First-principles data

TPSS predicts that Al₄CoTi in R3̄m, No. 166 has a theoretical E_gap of 0.0 eV. DFT (PBE) gives PbHgGd in P6₃/mmc, No. 194 a volume per atom of 28 A^3/atom. HSE06 hybrid DFT predicts that HfSnO4 in P-4m2 has a theoretical lowest direct bandgap of 3.584 eV. DFT (PBEsol) predicts that Au₂Ba₃ in R3̄, No. 148 (under biaxial strain of +2% in the (0001) plane, other dimensions fixed) (remark: doubtful) has an E(ε) − E(0) of 3.407 meV atom⁻¹. MS2 gives NbMoS2Se2 in P-6m2 (-3% biaxial strain in the (0001) plane) a DOS within ~0.2 eV of E_F of 0.490 states/eV per atom. DFT-LDA predicts that Janus SnSSe in P3m1 (+2.4% biaxial strain in the (0001) plane, other dimensions held) has a theoretical lowest direct bandgap of 0.595 eV. DFT (PBE) gives MnCoPd2 in Pmmm a distance from manganese to the furthest atom in its first coordination sphere of 2.771 angstrom. DFT (PBEsol) gives TiZrSiGe in Pmmm, No. 47 an a-axis lattice constant of 3.774 angstrom, a cell length b of 3.827 angstrom, a length of lattice vector c of 4.564 angstrom, a crystal density of 6.040 g/cm3 and a mean NN distance of 2.688 angstrom. r2SCAN+D3(BJ) predicts that Al₃B₅N₈ in P3m1, No. 156 has a volume per atom of 10 A^3/atom. WC+SOC gives FeYSi in P4/nmm, No. 129 a DOS within ~0.2 eV of E_F of 0.898 states/eV per atom. PBE+U predicts that HfTi3S8 in Cm has a hole eff. mass (directional harmonic avg.) of 0.927 m_e. PBE+SOC predicts that rutile GeO₂ has a hole eff. mass (directional harmonic avg.) of 1.217 m_e.